Computed values

With HSE06, we obtain for Tl2Pb(SeO4)2 (R-3m, #166) a high-frequency dielectric constant ε∞ of 3.83, a refractive index of 1.96, a birefringence of 0.002, a normal-incidence reflectance below the band gap of 0.105 and an electronic contribution to the polarizability of 24.1 Å³ per formula unit.
With r²SCAN, we obtain for InAsO4 (Cmcm) a high-frequency dielectric constant ε∞ of 3.42, an ionic permittivity of 6.03, a refractive index of 1.85, a birefringence of 0.012, a normal-incidence reflectance below the band gap of 0.089 and an electronic contribution to the polarizability of 8.38 Å³ per formula unit.